HSE06 + spin-orbit coupling gives conduction electrons in barium tungsten oxide (P21/c) (remark: The electrons are so heavy that they may hop rather than move in bands, which the calculation assumes) a peak thermoelectric power factor per relaxation time at room temperature of 4.5 ×10¹⁰ W/(m K² s), a peak thermoelectric power factor per relaxation time at 600 K of 4.0 ×10¹⁰ W/(m K² s) and a peak thermoelectric power factor per relaxation time at 900 K of 3.6 ×10¹⁰ W/(m K² s). r2SCAN + spin-orbit coupling predicts that holes in In4B6O15 (R3) has a Seebeck coefficient at room temperature and a carrier concentration of 1e+18 cm⁻³ of 690 uV/K, a Seebeck coefficient at room temperature and a carrier concentration of 1e+19 cm⁻³ of 492 uV/K, a Seebeck coefficient at room temperature and a carrier concentration of 1e+20 cm⁻³ of 294 uV/K and a Seebeck coefficient at room temperature and a carrier concentration of 1e+21 cm⁻³ of 102 uV/K. r2SCAN meta-GGA predicts that FeSi-type PtAl has a root-mean-square displacement of Pt along one axis at 0 K of 0.030 Å and a root-mean-square displacement of Al along one axis at 0 K of 0.048 Å. r2SCAN+rVV10 gives BiGaTe (Pm) (at 600 K) a 100 × F_cubic/F_harmonic at classical thermal displacements of 25, a four-phonon share of heat-carrying phonon scattering in per cent of 19 and a Wigner coherence term as a percentage of total κ_L of 3. HSE06 hybrid DFT predicts that Ba3YInS6 (R-3c) has a high-frequency relative permittivity of 5.23, a refraction index of 2.29, a refractive index anisotropy (Δn) of 0.102, a sub-bandgap reflectance of 0.153 and an electronic polarizability volume of 40.7 Å³ per formula unit. r2SCAN+U gives cobalt orthogermanate (R-3m) an average volume per atom of 10.3 A^3/atom. r2SCAN meta-GGA predicts that SrAgP (P63/mmc) has an average on-site IFC (Sr) of 66 N/m, an average on-site IFC (Ag) of 75 N/m and an average on-site IFC (P) of 98 N/m. r2SCAN meta-GGA gives lanthanum indium oxide (P21/m) an O a-axis RMS displacement at 298 K of 0.097 Å, an rms displacement u_rms of O along [010] at T = 298 K of 0.085 Å and an rms displacement of O along c at 298 K of 0.101 Å. HSE06 + spin-orbit coupling predicts that electrons in α-Sr3(PO4)2 (R-3m) has a peak thermoelectric power factor per relaxation time at room temperature of 7.3 ×10¹⁰ W/(m K² s), a peak thermoelectric power factor per relaxation time at 600 K of 21 ×10¹⁰ W/(m K² s) and a peak thermoelectric power factor per relaxation time at 900 K of 39 ×10¹⁰ W/(m K² s). r2SCAN meta-GGA predicts that ScRhSi2 (Pnma) has a ħω_p,a of 2.3 eV, a plasma frequency along the b axis of 3.5 eV and a plasma energy along the c axis of 1.3 eV. r2SCAN+rVV10 predicts that BiScS3 (P21/m) (at 300 kelvin) has a κ-weighted median phonon group velocity for transport along the least conductive direction of 1.2 km/s and a median lifetime of heat-carrying phonons along the direction of lowest thermal conductivity of 20 ps. r2SCAN + spin-orbit coupling predicts that holes in dicopper sulfide (P43212) (remark: The undoped crystal's own electrons and holes change the coefficient by 10 μV/K or more up to 10¹⁹ per cm³ at 900 K, and the second set's often at heavier doping and lower temperature too. Those values, of which some even have their sign reversed, hang on the gap, and on giving electrons and holes the same relaxation time. r2SCAN usually makes a gap too narrow. HSE06 gives these bands a gap of 1.73 eV) has a Seebeck coefficient at room temperature and a carrier concentration of 1e+18 cm⁻³ of 683 uV/K, a Seebeck coefficient at room temperature and a carrier concentration of 1e+19 cm⁻³ of 485 uV/K, a Seebeck coefficient at room temperature and a carrier concentration of 1e+20 cm⁻³ of 295 uV/K and a Seebeck coefficient at room temperature and a carrier concentration of 1e+21 cm⁻³ of 138 uV/K. r2SCAN+rVV10 predicts that palladium(II) selenite (C2/m) has a vibrational free energy at 50 K of 67 meV atom⁻¹, a vibrational free energy at 100 K of 64 meV atom⁻¹, a vibrational free energy at 200 K of 53 meV atom⁻¹, a vibrational free energy at 298 K of 33 meV atom⁻¹, a vibrational free energy at 600 K of -61 meV atom⁻¹ and a vibrational free energy at 1000 K of -241 meV atom⁻¹. r2SCAN + spin-orbit coupling gives conduction electrons in CN (Pnnm) a peak thermoelectric power factor per relaxation time at room temperature of 17 ×10¹⁰ W/(m K² s), a peak thermoelectric power factor per relaxation time at 600 K of 42 ×10¹⁰ W/(m K² s) and a peak thermoelectric power factor per relaxation time at 900 K of 71 ×10¹⁰ W/(m K² s). r2SCAN and HSE06 gives RuOF3 (P212121) (remark: signs depend on the cell's orientation) a piezoelectric stress coefficient e14 of 0.09 C/m², a piezoelectric stress coefficient e25 of 0.23 C/m² and a piezoelectric stress coefficient e36 of 0.09 C/m². r2SCAN meta-GGA predicts that caesium dihydrogen arsenate (Fdd2) (remark: without LO-TO splitting) has a highest-frequency Γ mode without LO–TO splitting of 2686 cm⁻¹.